Formula & Method & Remark & Saddle-point energy for permeation relative to the free atom [eV] & Transition-state energy of through-layer migration, adatom on the pristine layer as reference [eV] \\
\hline
Y single atom + V_S(top) + V_S(bottom), nearest pair, in free-standing 1T-PtS₂ monolayer & RPBE on r²SCAN+rVV10 geometries & the same calculation in r2SCAN+rVV10 missed its lab check; the empty opening is metastable & -4.86 & -1.09 \\